First-principles data

## reaction Hf(CpH)(NH2)Cl* → Hf(NH2)Cl* + CpH* on Hf/N-terminated HfN(100)
harmonic transition-state theory on RPBE//rev-vdW-DF2 results
remark: the barrier may be too low, as DFT didn't follow the whole path
log10 of the forward rate constant in s⁻¹ (200 °C): -3.5
log10 of the forward rate constant in s⁻¹ (300 °C): -0.5
log10 of the forward rate constant in s⁻¹ (400 °C): 1.6
log10 of the backward rate constant in s⁻¹ (300 °C, per site at unit coverages): 5.1

## the reaction Ir(cod)(Cp)* → Ir(cod)* + (Cp)* on Ir(211) precovered with 7.7 O per nm², 1.82 nm² cell, cod: 1,5-cyclooctadiene
harmonic transition-state theory on r²SCAN+rVV10//rev-vdW-DF2 results
remark: the same calculation in rev-vdW-DF2 missed its lab check on clean surfaces' barriers; DFT didn't follow the whole path; may be too fast, as any rise to the separated fragments isn't counted
log10 of the forward rate constant in s⁻¹ (200 °C): 2.7
log10 of the forward rate constant in s⁻¹ (300 °C): 4.4
log10 of the forward rate constant in s⁻¹ (400 °C): 5.6